DFT results

| Formula | Space group | Method | Magnetization M [Bohr magnetons per atom] |
|---|---|---|---|
| LiZnSbO4 | Imma | r2SCAN+rVV10 | 0.00 |
| RbTl4F5 | I4/m | r2SCAN+rVV10 | 0.00 |
| LiAlVO4 | Imma | r2SCAN+U | 0.00 |
| AgPd2SnSe4 | P-3m1 | DFT-r2SCAN | 0.00 |